Compound  System  Method  Remark  ΔEB(Ga 1s, initial state) with respect to the pristine-film Ga average [eV]  Initial-state contribution to the Ga 1s binding energy shift, referenced to the same atom with no defect present [eV]
amorphous InGaZnO4  Ga atom (bonded to 5 O; 3.65 Å from the defect) at an O vacancy (charge +2; the missing O was bonded to 1 In, 2 Ga and 1 Zn; nearest metals Ga at 2.3 Å, In at 2.4 Å, Ga at 2.5 Å, Ga at 2.8 Å and Zn at 2.9 Å)  DFT (r2SCAN)  not checked against measurements; a learned potential made the glass; without the cell's charged background, about 0.2 eV higher per unit of positive charge; with the core hole its sign may differ  0.22  0.16